First-principles data

Compound, Symmetry, System, Functional, Remark, Result
α-Al2O3, R-3c, "Fe on Al's site, neutral, 5 unpaired electrons, averaged over directions", HSE06 (partly with r2SCAN force constants) + T-matrix and Boltzmann transport, the same calculation in r2SCAN missed its lab check; leaves out scattering by the defect's spin or reorientation, "lattice thermal conductivity (LTC) with 1 × 10^17 defects/cm^3 at T = 300 K 37.3 W/m·K; 300 K lattice thermal conductivity at a defect density of 1E18 cm-3 37.3 W/m·K; phonon contribution to the thermal conductivity at 300 K with 1 × 10¹⁹ defects per cm³ 36.8 W/m·K; κ_L at 300 K with 1 × 10²⁰ defects/cm³ 33.2 W/m·K; k_L (300 K, defect conc. 1e21 cm⁻³) 22.6 W/m·K"
cubic yttrium oxide, Ia-3, "vacancy–H complex (Vac(O)–H(i)), q = -1", DFT-r2SCAN, leaves out electrons in basins with no nucleus, Bader charge of one Y atom 1.2 Å from the defect center 2.05 e; mean Bader charge per atom for 2 O atoms lying 1.8 Å from the defect center -1.47 e; Bader charge of one Y atom 2.8 Å from the defect center 1.84 e; Bader charge of one Y atom 2.9 Å from the defect center 2.05 e; Bader charge of one Y atom 3.1 Å from the defect center 2.19 e; mean Bader charge per atom for 2 O atoms lying 3.2 Å from the defect center -1.45 e